Simulation summary

formula & space group & case & theory & result \\
\hline
KAg & R$\bar{3}$m & - & rev-vdW-DF2 & volumetric mass density 3.04 g/cm3; energy relative to the most stable decomposition products 41 meV atom⁻¹; density of states at the Fermi energy 0.34 per eV per atom \\
Zr$_2$TiN & R$\bar{3}$m & - & r2SCAN & bulk modulus B 133 GPa \\
AgAu(CN)$_4$ & P2/c & - & r2SCAN & mean atomic volume 20 Å³/atom \\
CrOF & Pmmn & start: r²SCAN & DFT (r2SCAN) & r2SCAN mean-field band gap underlying one-shot GW 2.07 eV \\
Hg$_2$WO$_4$ & C2/c & - & HSE06 & calculated min. direct gap 3.14 eV; volumetric mass density 9.17 g/cm3; energy relative to the most stable decomposition products -30 meV atom⁻¹ \\
orthorhombic TaNi$_3$ (012) surface & - & no spin & r2SCAN & WF 4.8 eV \\
Nb2MoO8 & P1 & Sb on Mo's site & the study of a defect (r2SCAN, against HSE06's band edges) & energy of formation of the defect with the Fermi energy at the gap centre, in the growth limit that favours it 1.80 eV \\
ZrNiGe$_2$ & Pbam & - & r2SCAN & formation energy per atom -0.6 eV/atom \\